According to GGA-PBEsol, Al6GaN7 in R3m, #160 (biaxially strained by -1% in the (0001) plane) has a unit-cell edge length a of 3.077 angstrom, a unit-cell parameter c of 53.49 angstrom, a volumetric mass density of 3.745 g/cm^3, an average nearest-neighbour interatomic distance of 1.888 angstrom, a shortest N nearest-neighbour distance of 1.883 angstrom and a maximum first-shell N–neighbour separation r_max of 1.950 angstrom.